Simulation summary

rev-vdW-DF2 predicts that CH3CH(CH3)OH* dissociation to CH3CH(CH3)O* and H* on the Rh(111) surface with 1.9 preadsorbed EtCp ligands per nm² (1.57 nm² of surface per periodic cell) (remark: this method missed its lab check on clean surfaces' barriers) has an activation barrier from the adsorbed reactant of 0.63 eV. rev-vdW-DF2 predicts that the reaction Ir(cod)(Cp)* → Ir(cyclo[CCH2CH2CHCHCH2CH2CH])(Cp)* + H* on Ir(111) precovered with 5.6 CO per nm² (1.61 nm² cell, cod: 1,5-cyclooctadiene) (remark: this method missed its lab check on clean surfaces' barriers) has an activation barrier from the adsorbed reactant of 0.78 eV and an energy of the transition state less that on the clean surface, both relative to the gas of 0.51 eV. optB88-vdW//rev-vdW-DF2 gives the decomposition of surface-bound HCOOH to surface-bound HCOO and H on Ru(10-15) with 8.9 coadsorbed CO per nm² (1.35 nm² of surface per periodic cell) (remark: the same calculation in rev-vdW-DF2 missed its lab check on clean surfaces' barriers; the layer rearranges into a higher form than its reference, and a lower one may exist; the search may have missed a lower arrangement of the layer) an activation barrier from the adsorbed reactant of 0.48 eV. optB88-vdW//rev-vdW-DF2 predicts that the reaction MoHCp(CO)3* → MoH(CO)3* + (Cp)* on Mo(110) precovered with 11.4 O per nm² (1.75 nm² of surface per periodic cell) (remark: the same calculation in rev-vdW-DF2 missed its lab check on clean surfaces' barriers; a bond is so stretched that an adsorbate may be little more than its pieces; it may split as it lands; the layer has a lower arrangement that the search missed; the barrier may be far too high, as the path may not begin at the reactant's lowest pose; the layer rearranges into a higher form than its reference, and a lower one may exist; DFT didn't follow the whole path) has an activation barrier from the adsorbed reactant of 4.08 eV.